{"formula": "schiavinatoite (NbBO4)", "xc": "r²SCAN", "net magnetic moment μ [Bohr magnetons per atom]": 0.00}
{"formula": "Cd3Zn3(BO3)4", "sg": "R3", "xc": "r2SCANh", "net magnetic moment μ [Bohr magnetons per atom]": 0.00}